First-principles data

With r2SCAN meta-GGA, we obtain for a sheet of rhombohedral Bi2Se3 (R-3m, no. 166) (2 layers thick) an electron affinity of 5.00 eV.
With DFT (PBEsol), we obtain for a neutral Si vacancy (V_Si) (site 9 of 9) in monoclinic ordered Ge0.1Si0.9 (Cm, no. 8) (in the silicon-rich limit, using a cell of 30 atoms) a defect formation energy of 3.42 eV.
With HSE06 hybrid DFT, we obtain for the monoclinic ordered Hf0.5Ti0.5O2(010) surface (Pc, no. 7) (5.3 Å thick film) (remark: doubtful: the cells may differ in a second way, such as a distortion that only some of them made, so their differences needn't come from the stated change) a theoretical smallest direct gap of 5.446 eV.
Calculations on a substitutional As impurity at the Ge site (As_Ge) in L12 Fe3Ge (12.5% As doping) with DFT (PBEsol) yield a lattice constant a of 3.586 Å, a mean distance from the doped site to its 12 nearest neighbours of 2.541 Å and a change in volume per atom of 0.145 %.
With DFT (PBEsol), we obtain for monoclinic ordered Cs0.5Na0.25Li0.25HO (Cm, no. 8) an energy of formation of -1.36 eV per atom.
Calculations on orthorhombic PtPd5Si3 (Amm2, no. 38) with PET-OMat-S (machine-learned potential) yield a shear modulus (Hill average) of 53.52 GPa, a Young's modulus (Hill average) of 145.9 GPa, a Poisson's ratio (Hill average) of 0.363, a longitudinal speed of sound in a polycrystal of 4.916 km/s, a transverse speed of sound in a polycrystal of 2.279 km/s and an elastic Debye temperature of 313.2 K.
Calculations on neutral interstitial C (C_i) in hexagonal close-packed Pd (simulation box of 36 atoms) with TPSS (remark: doubtful) yield a density of states within about 0.4 eV of the Fermi level of 1.456 states/eV per atom.
Calculations on a substitutional Nb impurity at the W site (Nb_W) in hexagonal ordered W0.5Mo0.5SSe (P-6m2, no. 187) (sublattice concentration 1/4) with r2SCAN+rVV10 (remark: doubtful: it includes the strain energy of another functional's geometry) yield a substitution energy of -1.20 eV.